DFT results

| formula | case | functional | remark | core-level Zn 2p binding-energy shift (relative to its element's mean in the defect-free film) [eV] |
|---|---|---|---|---|
| am-InGaZnO4 | Zn atom (neighbours O at 1.97, 2.00 and 2.01 Å; H at 1.72 Å; nearest metal Zn at 2.77 Å; 1.72 Å from the defect) at interstitial H (charge -1; as H on metal; nearest metals Zn at 1.7 Å, Zn at 1.8 Å, Ga at 3.0 Å, Ga at 3.0 Å and Zn at 3.2 Å) | r2SCAN ΔSCF | not checked against measurements; a learned potential made the glass; usually not the lowest form at this charge; without the cell's charged background, about 0.2 eV higher per unit of positive charge | -0.01 |